With PBEsol on HSE06 geometries, we obtain for a Pd atom occupying a Ga lattice site in α-gallium(III) nitride (charge 0, spin 3/2, about C3v symmetry, nucleus: Ga with 4 N at 1.94 to 1.95 Å, 3.21 Å from the atom with the most spin, mean of 3 alike) (remark: the isotropic part lacks core polarization) an isotropic hyperfine parameter a(⁶⁹Ga) of -4.24 MHz and a b(⁶⁹Ga) (axial hf term, A∥ = a + 2b) of 0.99 MHz.